Calculated properties

crystal & symmetry & case & functional & remark & result \\
\hline
trigonal CdZn$_2$BiSb & P$\bar{3}$m1 & -1.5% biaxial strain in the (0001) plane, other dimensions held & DFT-r2SCAN & - & electronic DOS in a window of about ±0.2 eV centered on the Fermi energy 0.287 states/eV per atom; total energy per atom referenced to zero strain 4.927 meV atom⁻¹; average of the two in-plane principal stresses (tension taken as positive) -1.962 GPa \\
hexagonal YPdGa & P$\bar{6}$2m & - & WC & doubtful & electronic DOS in a window of about ±0.2 eV centered on the Fermi energy 0.672 states/eV per atom \\